Simulation summary

According to r2SCAN+rVV10, interstitial O in GeAsSe (Pnna) has a distance between O and its nearest neighbor As in the 0 charge state of 1.81 Å and a distance between O and its nearest neighbor Ge in the -2 charge state of 1.85 Å.